Computed values

a learned potential, on a structure that the potential relaxed and DFT didn't gives ZrTi5N5 in Cm a V_MLIP (MLIP-relaxed geometry, not DFT-relaxed) of 10.72 Å³ per atom, a MLFF formation energy E_form of the MLFF-optimised structure without DFT re-optimisation of -1.691 eV atom⁻¹ and an energy relative to competing phases from a machine-learning potential, on a geometry optimized with the potential but not with DFT of 33 meV atom⁻¹.

r2SCAN+U gives rhombohedral Mo₂Ra₃O₉ in R3̄m a G-modulus of 51 GPa and a Young modulus of 130 GPa.

r2SCAN predicts that the (1 1 0) face of tetragonal Be₄Cu₂PtIr in I4/mmm has a surface energy σ of 1.97 J/m2.

HSE06 gives monoclinic Pa₂ThKO₃N₃ in C2/m a theoretical Eg (direct) of 2.95 eV.

r2SCAN predicts that the (1 0 2) face of tetragonal Fe₂Mn₂WTiSi₂ in I4̄2d (no spin) has a surface energy σ of 3.04 J/m2.

LDA predicts that monoclinic Al₂BaAs₂ in P2₁/c has a hydrogenic donor binding energy of 17.8 meV, a donor Bohr radius of 19.7 angstrom and a static relative permittivity εr screening a point charge of 20.1.

HSE06 predicts that Al2H6B3C3P5O20 in Cc has a theoretical band gap Eg of 6.56 eV.

r2SCAN predicts that the (1 1 0) face of tetragonal Pd₂Zr₂Hf in P4/nmm (slab: large) has an adsorption energy E_ads of H at the r2SCAN level of -1.01 eV.